With r²SCAN+rVV10, we obtain for NaMoAs (space group P2$_{1}$/m) a shear modulus of elasticity of 20 GPa and an elastic modulus of 53 GPa.
Calculations on samarium tantalate (space group C2/c) with HSE06 (remark: 4f levels left out) yield a calculated band gap of 5.68 eV. Experiment gives SmTaO4 (C2/c) an optical gap of 3.68 eV (diffuse reflectance).
With r²SCANh, we obtain for Mn$_{13}$Ge$_{2}$I$_{24}$ (space group P$\bar{3}$) (remark: the magnetic order is undecided) a max. atomic moment of 4.60 Bohr magnetons and a magnetization of 0.42 T.
With r²SCANh, we obtain for PbLu$_{15}$Bi$_{15}$PdO$_{48}$ (space group R3) (remark: with spin-orbit coupling) an energy above the lowest-energy combination of other phases of 62 meV per atom.
Calculations on CsRbSc$_{4}$Hf$_{4}$N$_{10}$ (space group P2/m) with r²SCAN yield a calculated band gap of 1.12 eV.
Calculations on K$_{2}$Cd$_{3}$Te$_{4}$ (space group Pnma) with r²SCAN+rVV10 yield a ρ of 4.93 g/cm³, an energy above the lowest-energy combination of other phases of -4 meV per atom and an E$_{coh}$ of 2.57 eV per atom. In experiments on K2Cd3Te4 (orthorhombic), the density is 4.93 g/cm³ (193 K, X-ray density).
With RPBE, we obtain for a NiIn$_{3}$(102) slab (space group Cm) (NM calculation) a specific surface energy of 0.56 J/m2.
Calculations on Mn$_{8}$VSi$_{15}$O$_{40}$ (space group P$\bar{1}$) with r²SCAN+U yield a calculated band gap of 1.66 eV.